{"compound": "lanthanum on hafnium's site in a stack of monoclinic HfO2(001) sandwiched between Ti3AlC(001) electrodes", "system": "interface #1, 5.3 Å from the electrode's outermost atomic layer, in the monoclinic phase of HfO2, CN = 7 (O), 7.5×10¹³/cm²", "method": "HSE06", "remark": "one site in one model; run without spin", "charge state q(EF = EF,electrode) [e]": -1, "change in the electrode's Bader electron count caused by the defect": -0.20, "minimum bond length at the La atom (La–O bond) [Å]": 2.23, "lanthanum Bader charge [e]": 2.18}
{"compound": "SiCl4 adsorbed on Ru(0001), with a quarter layer of O in hcp hollows (2×2)", "system": "coverage 0.99 per nm², intact", "method": "rev-vdW-DF2", "remark": "at best metastable, as a reacted form is lower in r2SCAN+rVV10", "min. d(Cl–Ru), adsorbate Cl to surface Ru [Å]": 2.62}
{"compound": "pristine NiSi(010) in the Pnma setting with b as the smallest lattice parameter", "system": "F atom (bonded to Mo; 4.3 Å above the adsorbate-free surface's top heavy atom; one of 2 alike) of intact adsorbed MoF6, coverage 0.89 × 10¹⁴ cm⁻²", "method": "RPBE ΔSCF on r2SCAN+rVV10 geometries", "remark": "its lab check passed, but had no case like this; the thin slab distorts; the surface is metastable, as it has a lower form; partly dissociated, with a bond stretched by over 18%; at best metastable, as a reacted form is lower; a charge-transfer final state, so the main line may lie higher", "F 1s binding energy (referenced to the Fermi level, calibrated to one measured line) [eV]": 683.99}
{"compound": "model 2 of the a-SiO2/a-InGaZnO4 interface with a nearby oxygen vacancy", "system": "at a depth of 6.6 Å in amorphous InGaZnO4 from interface 1, with 3 Ga and 1 In nearest neighbors", "method": "HSE06", "remark": "one site in one model; the glass itself may hold the carrier; a nearby site is lower; a lower state of another sort isn't counted; a lower structure may be missing; this method missed its lab check", "+2/0 trap level above the valence band edge of amorphous InGaZnO4 [eV]": 2.26, "trap level (+2/0) below EC of a-InGaZnO4 [eV]": 0.36, "+2/0 trap level above the valence band edge of amorphous SiO2 [eV]": 3.71, "trap level (+2/0) below EC of a-SiO2 [eV]": 3.76}